Simulation summary

Calculations on TiWN2 (P-6m2, hexagonal) (under 4 GPa pressure) with r²SCAN yield a length of lattice vector a of 2.859 Å, a c-axis lattice parameter of 5.475 Å, a calculated density of 11.13 g/cm³ and an average nearest-neighbor distance ⟨dNN⟩ of 2.129 Å.
With rev-vdW-DF2, we obtain for AlB2P3 (Cmcm) (at 1.5 GPa) a length of lattice vector a of 3.371 Å, a lattice parameter b of 18.29 Å, a c-axis lattice parameter of 6.617 Å, a calculated density of 2.305 g/cm³, an average nearest-neighbor distance ⟨dNN⟩ of 1.912 Å and a distance from boron to the closest atom in its first coordination shell of 1.843 Å.